{"formula": "monoclinic ZnPSeS2", "sg": "C2/m, no. 12", "case": "absolute temperature 300 K", "xc": "r2SCAN+rVV10", "frequency ω at which the normalized cumulative κL reaches 50% [cm⁻¹]": 37, "frequency ω at which the normalized cumulative κL reaches 90% [cm⁻¹]": 88}